Crystal; Space group; System; Method; Result
SnSbAs2; R3m; -; rev-vdW-DF2; density of states within about 0.4 eV of the Fermi level 0.420 states/eV per atom
Sc4BiS2; P21/m; neutral Bi-on-Sc antisite defect (4-fold site), cell size N_atoms = 28; r2SCAN meta-GGA; density of states within about 0.4 eV of the Fermi level 0.537 states/eV per atom
ordered NbWS3.5Se0.5; P1; neutral Se-on-S antisite defect (site 5 of 7), cell size N_atoms = 24; HSE06+D3(BJ); density of states within about 0.4 eV of the Fermi level 0.333 states/eV per atom
LaCu2O4; I41/a; neutral He in an interstitial position, cell size N_atoms = 28; DFT (PBEsol); "density of states within about 0.4 eV of the Fermi level 0.374 states/eV per atom; spin polarisation near the Fermi level 9.57 %; net spin moment of the cell 3.338 μB; largest spin moment on one atom 0.316 μB"